C14H20N4S [No. 4] | HSE06 | calculated minimum direct band gap: 2.87 eV | calculated band gap with SOC: 2.83 eV
Cu2Ti3Nb(PO4)6 [No. 146] | HSE06 | calculated minimum direct band gap: 1.17 eV
Sr4Bi6O19 [No. 197] | HSE06 | calculated minimum direct band gap: 1.53 eV | calculated band gap with SOC: 1.57 eV | calculated E_g^dir (with SOC): 1.57 eV
K2PuSnS4 [P2/m] | r²SCAN+rVV10 | calculated minimum direct band gap: 0.39 eV | calculated band gap with SOC: 0.20 eV
K2SrPuF8 [No. 119] | r²SCAN+U | calculated minimum direct band gap: 2.53 eV | calculated band gap with SOC: 2.41 eV
Cs2LaNdSe4 [No. 10] | HSE06 (remark: 4f levels left out) | calculated minimum direct band gap: 2.73 eV
NaSb5O8 [No. 2] | HSE06 | calculated minimum direct band gap: 3.73 eV | calculated band gap with SOC: 3.64 eV | calculated E_g^dir (with SOC): 3.71 eV
WCl4 [No. 2] | HSE06 | calculated minimum direct band gap: 1.18 eV
AgVF6 [No. 12] | GW (G0W0 from r²SCAN) | calculated minimum direct band gap: 2.12 eV | quasiparticle weight at the valence band maximum: 0.56 | Z_CBM: 0.58 | calculated band gap with SOC: 2.04 eV | calculated E_g^dir (with SOC): 2.07 eV
Al2SnOBr6 [P21/c] | r²SCAN+rVV10 | calculated minimum direct band gap: 3.97 eV | calculated band gap with SOC: 3.80 eV
C18F16 [No. 2] | HSE06 | calculated minimum direct band gap: 3.53 eV | calculated band gap with SOC: 3.53 eV
K2CdAu4S4 [No. 72] | HSE06 | calculated minimum direct band gap: 3.02 eV | calculated band gap with SOC: 2.72 eV | calculated E_g^dir (with SOC): 2.88 eV; vs expt.: K2CdAu4S4 (orthorhombic): band gap 2.79 eV
Ta3SeI3Br4 [No. 156] | HSE06 | calculated minimum direct band gap: 1.50 eV | calculated band gap with SOC: 1.46 eV | calculated E_g^dir (with SOC): 1.47 eV
hydrodresserite (BaAl2(CO3)2(OH)4·3H2O) | HSE06 | calculated minimum direct band gap: 7.39 eV | calculated band gap with SOC: 7.39 eV
CsAg2LaBr6 [No. 12] | r²SCAN+rVV10 | calculated minimum direct band gap: 3.08 eV
C36H30N4 [P-1] | HSE06 | calculated minimum direct band gap: 1.06 eV | calculated band gap with SOC: 1.03 eV
MgTa4Se8 [No. 12] | r²SCAN | calculated minimum direct band gap: 0.20 eV | calculated band gap with SOC: 0.05 eV
CaFeSi2O6 [No. 15] | HSE06 | calculated minimum direct band gap: 3.63 eV
BaGaPO [P3m1] | HSE06 | calculated minimum direct band gap: 2.45 eV | calculated band gap with SOC: 2.38 eV
Mn2FeWO6 [No. 1] | GW (G0W0 from HSE06) | calculated minimum direct band gap: 2.15 eV | calculated band gap with SOC: 1.97 eV | quasiparticle weight at the valence band maximum: 0.71 | Z_CBM: 0.78
KTiCl4 [No. 15] | HSE06 | calculated minimum direct band gap: 2.64 eV
NaMnPO4 [Cmcm] | HSE06 | calculated minimum direct band gap: 5.50 eV
Si2HI [No. 4] | HSE06 | calculated minimum direct band gap: 1.84 eV | calculated band gap with SOC: 1.79 eV | calculated E_g^dir (with SOC): 1.79 eV
SnSi2S6 [C2/c] | HSE06 | calculated minimum direct band gap: 2.95 eV | calculated band gap with SOC: 2.73 eV | calculated E_g^dir (with SOC): 2.95 eV
NaPbAlF6 [No. 163] | HSE06 | calculated minimum direct band gap: 6.70 eV | calculated band gap with SOC: 6.09 eV | calculated E_g^dir (with SOC): 6.11 eV
K3Fe2Cl9 [P-3m1] | HSE06 | calculated minimum direct band gap: 2.98 eV
ZnAt2 [No. 137] | r²SCAN+rVV10 | calculated minimum direct band gap: 1.70 eV | calculated band gap with SOC: 0.87 eV | calculated E_g^dir (with SOC): 0.87 eV
Rb2SeBr6 [No. 225] | HSE06 | calculated minimum direct band gap: 2.68 eV | calculated band gap with SOC: 2.28 eV | calculated E_g^dir (with SOC): 2.55 eV
YBO3 [No. 62] | HSE06 | calculated minimum direct band gap: 6.67 eV | calculated band gap with SOC: 6.67 eV
TiGeO4 [Cmmm] | HSE06 | calculated minimum direct band gap: 2.90 eV | calculated band gap with SOC: 2.90 eV
LuCm(PO4)2 [No. 119] | r²SCAN | calculated minimum direct band gap: 5.55 eV
Fr4RuO4 [I4/m] | HSE06 | calculated minimum direct band gap: 2.10 eV